formula, symmetry, functional, surface energy γ [J m-2]
Pt4Zn3Al(114) slab, #139, DFT (r2SCAN), 1.40